Simulation summary

When a free-standing (001) film of 6 cation layers cut from polar orthorhombic (Pca21) HfO2 (polar axis c, in-plane lattice relaxed, with areas as cut, with 1 × (OH⁻ added on the positive face and H⁺ added on the negative face) per 26 Å² cell) is calculated with one-shot HSE06 on r²SCAN+rVV10 orbitals and geometries (remark: this method missed its lab check; sensitive to the arrangement of H; the k-mesh can miss a band edge), the ionization energy (IE) from the bulk VBM at the face with positive polarization charge is 7.63 eV and the bulk-referenced ionization potential of the negatively polarized surface is 7.50 eV.

When a free-standing (011) slab of polar orthorhombic (Pca21) ZrO$_{2}$ with 8 cation layers (polar axis c, with 1 × (O replaced by N on the positive face and O replaced by F on the negative face) per 38 Å² cell) is calculated with one-shot HSE06 on r²SCAN+rVV10 orbitals and geometries (remark: this method missed its lab check; the k-mesh can miss a band edge), the ionization energy (IE) from the bulk VBM at the face with positive polarization charge is 7.17 eV and the bulk-referenced ionization potential of the negatively polarized surface is 7.20 eV.

We ran r²SCAN+rVV10 on a free-standing (001) film of 6 cation layers cut from tetragonal (P42/nmc) Hf0.5Zr0.5O2 (indexed on a 3.6 × 3.6 × 5.2 Å cell, Hf and Zr in alternate planes, at +3% biaxial strain, bare, held to its symmetry) (remark: not checked against measurements; keeps its phase only while its symmetry is held; the k-mesh can miss a band edge) and found that its ionisation potential averaged over the two faces is 7.21 eV, its mean electron affinity of the two faces is 3.40 eV and its theoretical band gap (counting any surface states) is 3.81 eV.